Relaxed structures from a DFT study of an Al vacancy near the interface of SiO2 on the polar faces of Al0.25Ga0.75N

They can include metastable forms and reference structures, such as a clean host or a free molecule. Learned potentials proposed many of the starting structures, and made any amorphous part.

A periodic cell (Al39Ga118H12N150O146Si66, charge -2, net moment 1 μB), relaxed in HSE06:
531
Lattice="11.0371 11.4701 0 -11.9201 11.4701 0 0.8757 -0.6175 24.9292" pbc="T T T"
N 2.285 8.841 0.434
N 1.845 20.303 0.448
N -3.001 7.181 0.486
N -3.437 18.648 0.493
N -6.872 11.057 0.593
N 4.607 11.06 0.581
N -2.093 4.157 0.669
N 3.28 5.717 0.706
N 0.146 6.446 0.686
N -6.07 7.927 0.688
N 5.417 7.931 0.671
N -2.535 15.625 0.684
N -5.693 16.36 0.739
N 5.788 16.36 0.744
N 2.84 17.18 0.72
N -0.294 17.911 0.707
N 1.018 3.387 0.829
N -0.741 9.565 0.824
N -3.713 10.319 0.842
N 7.768 10.319 0.84
N -1.179 21.031 0.841
N -1.123 1.135 0.925
N -10.057 11.878 0.866
N 1.421 11.884 0.864
N -1.566 12.603 0.931
N -4.716 13.372 0.872
N 6.767 13.372 0.866
N 0.576 14.859 0.853
N -7.802 14.16 0.95
N 3.677 14.159 0.962
Ga -1.196 7.713 1.235
Ga -7.398 9.292 1.22
Ga 4.078 9.294 1.214
Ga -1.64 19.18 1.235
Ga -0.338 4.7 1.33
Ga -3.459 5.408 1.255
Ga 1.897 7.036 1.274
Ga -4.271 8.507 1.313
Ga 7.202 8.512 1.307
Al -10.442 10.06 1.282
Al 1.031 10.062 1.28
Ga -8.193 12.316 1.316
Ga 3.284 12.309 1.323
Ga -0.782 16.163 1.34
Ga -3.907 16.876 1.252
Ga 1.467 18.496 1.268
Ga 2.767 3.972 1.408
Al 5.005 6.176 1.361
Al -2.007 10.849 1.434
Al 9.47 10.856 1.43
Ga -5.143 11.552 1.355
Ga 6.332 11.553 1.353
Ga -2.928 13.86 1.408
Ga 8.553 13.868 1.404
Ga 2.331 15.436 1.431
Al 4.566 17.637 1.378
Al 0.575 1.656 1.456
Al 0.134 13.119 1.465
Ga -6.031 14.641 1.503
Ga 5.453 14.637 1.504
N -3.463 5.447 3.233
N 1.946 7.022 3.239
N -1.232 7.724 3.185
N -4.345 8.484 3.249
N 7.145 8.483 3.248
N -7.394 9.224 3.215
N 4.101 9.225 3.183
N 1.07 9.986 3.173
N -3.907 16.92 3.235
N -1.664 19.188 3.208
N 0.642 21.449 3.196
N 0.608 1.64 3.314
N 2.783 3.999 3.336
N -0.33 4.679 3.251
N 4.991 6.223 3.252
N -2.062 10.796 3.3
N 9.426 10.793 3.299
N -5.171 11.56 3.299
N 6.312 11.558 3.293
N -8.215 12.325 3.283
N 3.263 12.318 3.286
N 0.163 13.114 3.321
N -2.972 13.878 3.345
N 8.511 13.874 3.337
N -0.773 16.16 3.28
N 4.545 17.685 3.273
N 1.512 18.479 3.251
N -6.036 14.681 3.411
N 5.447 14.674 3.41
N 2.346 15.466 3.36
Ga 1.002 3.449 3.932
Ga -2.095 4.213 3.925
Al 3.224 5.771 3.853
Ga 0.142 6.481 3.931
Ga -2.975 7.221 3.894
Al -6.074 7.984 3.861
Al 5.398 7.992 3.853
Al 2.366 8.769 3.913
Ga -0.714 9.49 3.852
Ga -3.84 10.27 3.908
Ga 7.636 10.276 3.905
Ga -6.928 11.019 3.912
Ga 4.548 11.004 3.923
Ga -9.992 11.799 3.871
Ga 1.485 11.778 3.886
Ga -1.62 12.59 3.919
Ga 9.859 12.597 3.916
Ga -7.829 14.135 3.941
Ga 3.661 14.116 3.946
Ga 0.568 14.903 3.942
Ga -2.552 15.68 3.92
Al 5.864 16.443 3.92
Al -5.628 16.453 3.917
Al 2.803 17.214 3.907
Ga -0.296 17.948 3.87
Ga -3.43 18.692 3.887
Al 1.922 20.224 3.876
Ga -1.16 20.97 3.852
Ga -4.737 13.346 3.965
Ga 6.75 13.341 3.964
N 3.421 5.566 5.729
N 2.465 8.961 5.718
N -0.039 6.371 5.784
N -3.023 7.253 5.833
N -6.103 8.023 5.767
N 5.41 8.033 5.761
N -0.738 9.513 5.79
N -10.007 11.803 5.816
N 1.454 11.842 5.822
N -1.639 12.588 5.848
N 9.85 12.574 5.847
N -5.603 16.443 5.81
N 5.853 16.438 5.811
N 2.767 17.222 5.807
N -0.278 17.921 5.841
N -3.418 18.714 5.836
N 1.935 20.203 5.801
N -1.169 20.977 5.797
N 0.961 3.432 5.859
N -2.095 4.17 5.862
N -3.891 10.311 5.859
N 7.608 10.309 5.858
N -6.909 11.001 5.875
N 4.617 11.041 5.877
N -4.762 13.312 5.897
N 6.726 13.309 5.894
N -7.832 14.106 5.878
N 3.649 14.119 5.882
N 0.528 14.928 5.868
N -2.5 15.684 5.863
Ga 0.581 1.623 6.45
Al -0.344 4.707 6.427
Ga -1.179 7.706 6.411
Al -7.363 9.247 6.436
Al 4.106 9.271 6.413
Ga 1.062 9.985 6.399
Ga -2.07 10.771 6.416
Ga 9.406 10.78 6.427
Ga 0.139 13.1 6.443
Ga -2.969 13.867 6.444
Ga 8.507 13.858 6.449
Ga 2.317 15.422 6.447
Al -0.761 16.167 6.443
Al 1.464 18.445 6.412
Ga -1.643 19.208 6.44
Ga 0.588 21.495 6.433
Ga 2.722 3.926 6.471
Ga -3.415 5.463 6.496
Ga 5.033 6.284 6.525
Ga -4.336 8.504 6.481
Ga 7.153 8.514 6.484
Al -5.182 11.556 6.469
Al 6.313 11.565 6.473
Ga -8.245 12.304 6.466
Ga 3.233 12.295 6.452
Ga -6.056 14.663 6.483
Ga 5.432 14.653 6.481
Ga -3.856 16.932 6.511
Ga 4.549 17.712 6.492
N -0.335 4.636 8.317
N -7.33 9.219 8.349
N 4.175 9.224 8.337
N -0.764 16.135 8.327
N 1.464 18.422 8.317
N 0.615 1.575 8.391
N 2.79 3.886 8.386
N -1.253 7.752 8.364
N -4.382 8.477 8.447
N 7.115 8.476 8.449
N 1.023 10.077 8.387
N -2.088 10.771 8.351
N 9.406 10.766 8.361
N -5.195 11.575 8.363
N 6.301 11.575 8.367
N -8.274 12.34 8.426
N 3.203 12.347 8.421
N 0.162 13.059 8.386
N 8.505 13.843 8.367
N -2.977 13.857 8.362
N -6.082 14.695 8.439
N 5.396 14.689 8.438
N 2.345 15.383 8.386
N -1.674 19.228 8.383
N 0.591 21.549 8.401
N -3.475 5.431 8.452
N 5.065 6.239 8.495
N -3.902 16.906 8.462
N 4.592 17.706 8.489
N 1.922 6.921 8.838
Ga 0.068 6.441 8.892
Ga 2.374 8.755 8.853
Ga -1.648 12.565 8.941
Al -7.824 14.133 8.943
Al 3.652 14.137 8.93
Ga -0.352 17.928 8.921
Ga 1.915 20.221 8.892
Ga 0.999 3.397 9.022
Ga -2.091 4.158 9.008
Ga 3.299 5.631 9.049
Ga -0.759 9.507 8.989
Ga -3.858 10.274 8.976
Ga 7.626 10.278 8.987
Ga -6.94 11.022 9.005
Ga 4.544 11.017 8.992
Al -10.007 11.836 8.989
Al 1.463 11.829 8.955
Ga 9.837 12.57 8.953
Ga -4.742 13.374 9.012
Ga 6.742 13.37 9.016
Ga 0.564 14.858 9.018
Ga -2.529 15.63 9.012
Ga 2.814 17.144 9.025
Ga -1.195 20.996 9.027
Ga -2.994 7.226 9.083
Al -6.082 7.997 9.14
Al -5.613 16.415 9.145
Al 5.858 16.412 9.129
Ga -3.437 18.702 9.094
Al 5.397 8.006 9.15
Al 1.855 6.956 10.81
N -1.662 12.583 10.846
N -7.851 14.167 10.788
N 3.617 14.168 10.782
N -0.315 17.956 10.841
N 1.878 20.158 10.837
N -2.077 4.096 10.921
N 0.062 6.479 10.857
N 2.343 8.766 10.865
N -3.838 10.288 10.894
N 7.658 10.287 10.902
N -9.987 11.84 10.938
N 1.468 11.856 10.908
N 9.834 12.582 10.857
N -2.508 15.571 10.927
N 0.97 3.313 10.959
N -2.998 7.225 11.025
N -0.75 9.557 10.988
N -6.983 10.999 10.999
N 4.512 11.012 10.982
N -4.69 13.373 10.956
N 6.796 13.373 10.958
N 0.525 14.781 10.964
N 2.735 17.185 11.014
N -3.411 18.7 11.034
N -1.161 21.034 11.02
N 3.214 5.681 11.056
N -6.169 8.066 11.124
N 5.329 8.07 11.13
N -5.617 16.391 11.106
N 5.845 16.388 11.093
Al 1.404 18.415 11.158
Ga 1.055 10.035 11.316
Ga 3.276 12.403 11.328
Ga -8.186 12.426 11.379
Ga 0.646 21.506 11.411
Al 0.52 1.559 11.517
Ga -0.302 4.692 11.504
Ga -2.096 10.823 11.482
Ga 9.39 10.835 11.513
Ga -5.166 11.58 11.512
Ga 6.312 11.582 11.51
Al 0.064 13.013 11.507
Al -2.929 13.831 11.533
Al 8.558 13.837 11.534
Ga -0.745 16.143 11.509
Ga -6.116 14.546 11.592
Ga 5.365 14.538 11.586
Ga 2.283 15.343 11.648
Ga 2.72 3.896 11.675
Ga -3.336 5.397 11.665
Ga -1.181 7.708 11.716
Ga -4.289 8.529 11.659
Ga 7.187 8.534 11.67
Al -7.563 9.307 11.673
Al 3.924 9.322 11.701
Ga -3.781 16.871 11.674
Ga -1.626 19.199 11.714
Ga 4.935 6.213 11.813
Ga 4.516 17.679 11.788
O 0.251 0.983 13.141
O -8.658 9.585 13.148
O -0.22 12.443 13.13
O -6.745 13.543 13.084
O 4.755 13.555 13.077
H 2.746 3.621 13.183
H -1.055 7.899 13.236
O 3.019 9.636 13.233
O -2.625 13.611 13.227
O 8.869 13.612 13.229
H 2.336 15.241 13.174
O -0.527 16.645 13.237
H -1.382 19.335 13.227
O -0.108 5.061 13.264
O -5.005 11.375 13.279
O 6.482 11.35 13.274
O -2.789 5.255 13.39
O -3.96 8.912 13.424
O 7.575 8.911 13.43
O -3.204 16.746 13.387
O 5.031 6.123 13.649
O 9.11 11.053 13.648
O 4.54 17.574 13.623
O -2.403 11.049 13.691
Si -1.628 12.559 13.915
Si 9.874 12.568 13.913
Si -3.975 10.401 14.008
Si 7.541 10.407 13.999
Si -1.395 5.204 14.191
Si -1.813 16.727 14.189
Si -8.408 9.263 14.749
Si -6.639 13.768 14.686
Si 4.856 13.757 14.677
Si 3.177 9.228 14.801
O 3.319 7.642 14.924
O -5.511 14.946 14.87
O 6.012 14.9 14.891
O 2.926 19.171 14.892
Si 4.22 6.313 15.023
O -7.092 10.126 15.023
Si 3.776 17.805 15.019
O 3.102 5.145 15.219
O -1.35 6.519 15.181
O 4.559 9.93 15.191
O -8.133 14.105 15.221
O 3.37 14.159 15.191
O -1.685 15.488 15.217
O -1.802 18.032 15.191
O -1.302 3.984 15.256
O 2.633 16.668 15.253
O -1.265 12.935 15.446
O -0.823 1.446 15.455
O -4.505 10.461 15.546
O 7.087 10.534 15.552
O -6.168 12.524 15.596
O 5.253 12.472 15.561
O 1.204 3.203 15.686
O 0.785 14.676 15.676
Si 2.743 3.701 15.833
O -9.621 9.56 15.797
O 1.962 9.594 15.837
Si 2.317 15.192 15.833
Si 5.547 10.937 15.939
Si -6.025 10.952 15.893
Si -0.364 2.926 15.998
O -3.64 5.537 15.996
Si -0.787 14.41 15.98
O -4.096 17.034 15.975
Si -4.724 15.523 16.158
Si 6.771 15.496 16.184
Si -2.452 6.64 16.331
Si -2.918 18.134 16.335
O -6.302 6.47 16.36
O 5.163 6.452 16.379
O -2.769 8.237 16.561
O 8.665 8.253 16.588
O -0.507 9.666 16.67
O -1.013 21.163 16.713
O -3.681 14.448 16.76
O 7.781 14.411 16.828
Si 1.034 9.419 17.16
Si 0.533 20.884 17.161
O -5.86 15.669 17.308
O 5.606 15.674 17.302
O 3.003 3.802 17.407
Si -1.947 9.381 17.379
Si 9.469 9.394 17.427
O -6.445 10.61 17.407
O 2.585 15.256 17.406
O 5.212 10.679 17.485
O -0.758 3.008 17.582
O -1.199 14.5 17.558
Si 5.68 5.708 17.744
O -2.842 10.711 17.67
Si 5.246 17.188 17.73
O -1.914 6.178 17.788
O 8.575 10.712 17.766
O -2.371 17.653 17.783
O 1.131 7.969 17.935
O 0.643 19.432 17.926
Si -2.292 2.932 18.137
Si -2.742 14.411 18.087
O -9.997 10.553 18.22
O 1.481 10.569 18.238
O -4.471 6.255 18.559
O 7.001 6.252 18.569
Si 3.173 4.62 18.763
O 4.453 5.617 18.78
Si 2.74 16.095 18.752
O 4.009 17.107 18.758
O -1.531 8.913 18.877
O -2.922 13.038 18.896
O 1.443 17.039 18.945
O -2.018 20.364 18.91
O 1.888 5.574 18.984
Si -2.95 5.764 18.962
Si -6.462 11.04 18.957
Si 5.059 11.085 19.027
Si -3.379 11.504 19.002
O 8.593 13.045 18.98
Si -3.399 17.227 18.961
O -2.767 4.155 19.106
Si 8.098 11.523 19.113
O -7.379 12.369 19.145
O -3.217 15.615 19.08
O 4.102 12.392 19.157
Si 1.447 7.098 19.289
O -4.948 11.455 19.265
Si 0.987 18.553 19.271
O 6.54 11.529 19.444
Si -10.179 11.105 19.743
O 3.416 3.437 19.823
O -6.953 9.739 19.816
O 4.531 9.766 19.835
Si 1.299 11.121 19.758
O 2.977 14.93 19.831
O 2.137 1.186 19.945
O 2.68 7.846 20.014
O 1.699 12.673 19.962
O 2.218 19.307 19.991
Si -8.304 13.333 20.083
Si 3.176 13.353 20.096
Si -1.45 9.841 20.209
Si 10.032 9.82 20.24
O -0.227 10.882 20.195
O 11.257 10.856 20.179
O -2.488 6.494 20.318
O 0.177 6.905 20.303
O -2.751 10.773 20.304
O -2.927 17.94 20.325
O -0.267 18.336 20.297
O 8.747 10.765 20.39
Si -8.155 9.118 20.718
Si 3.331 9.137 20.734
O -9.267 10.286 20.79
O 2.209 10.296 20.802
Si -1.215 7.134 21.089
Si -1.651 18.575 21.092
O -1.349 8.725 21.349
O -1.754 20.166 21.367
O -7.575 13.37 21.517
O 3.91 13.393 21.527
O -6.139 11.217 22.109
O 5.325 11.225 22.121
O -7.829 8.657 22.245
O 3.661 8.682 22.262
O -1.343 6.479 22.598
Si -6.679 12.631 22.611
Si 4.797 12.643 22.622
O -1.776 17.925 22.603
O 6.172 8.635 23.148
O 5.353 4.198 23.223
O 1.569 7.318 23.226
O -5.336 8.634 23.17
O 4.916 15.675 23.228
O 1.129 18.772 23.243
O 0 4.281 23.274
O 2.76 4.718 23.322
O -0.437 15.735 23.293
O 2.317 16.174 23.343
O -1.272 1.926 23.364
O -2.702 4.104 23.366
O -4.075 6.264 23.395
O -5.488 13.413 23.383
O -1.725 13.388 23.38
O 5.993 13.418 23.393
O -3.143 15.568 23.377
O -4.504 17.731 23.389
O 1.541 0.862 23.497
O 4.694 6.612 23.529
Ga -5.469 10.369 23.543
Ga 6.01 10.366 23.541
O 1.094 12.351 23.505
O 4.235 18.082 23.548
O -2.752 8.338 23.553
O 8.751 8.333 23.556
Si 2.697 8.391 23.557
O -1.159 10.358 23.625
O 10.326 10.357 23.632
O -3.729 10.908 23.581
O 7.753 10.904 23.573
Si 2.264 19.844 23.554
Ga 1.193 5.578 23.675
Si -2.52 6.756 23.683
O -9.465 9.857 23.669
O 2.001 9.875 23.661
O -7.803 12.124 23.741
O 3.667 12.148 23.746
Ga -4.905 15.192 23.727
Ga 6.578 15.195 23.733
Ga 0.751 17.034 23.686
Si -2.953 18.22 23.685
Si -1.273 3.468 23.787
Si 4.206 5.085 23.838
Si -5.329 7.233 23.845
Si 6.161 7.237 23.83
Si -1.717 14.929 23.799
Ga -0.206 0.6 23.881
Ga -0.648 12.065 23.886
Si 3.764 16.547 23.851
Si -2.626 9.858 24.007
Si 8.856 9.857 24.005
Si -9.21 11.408 24.04
Si 2.264 11.421 24.042
H 1.921 2.745 24.735
H 0.078 9.046 24.736
H -3.88 12.725 24.779
H 7.598 12.725 24.773
H 1.48 14.218 24.76
H -0.357 20.512 24.752
H -6.824 13.577 24.869
H 4.645 13.578 24.88
